Simulation summary

B1WC predicts that orthorhombic Cs2P2S5O (space group Imm2, no. 44) (remark: doubtful: it includes the strain energy of another functional's geometry) has a mixing energy relative to CsPS3 and CsPO3 in the Immm structure of -7.561 meV atom⁻¹.